[B3LYP-D4/C-PCM with no outer waters] aqueous [TiOF(H2O)4]⁺, distorted octahedral, singlet: Ti–F bond length = 1.840 angstrom, Ti–oxo bond length = 1.632 angstrom, shortest Ti–O_w bond distance = 2.104 angstrom, greatest titanium–oxygen bond length to an aqua ligand = 2.387 angstrom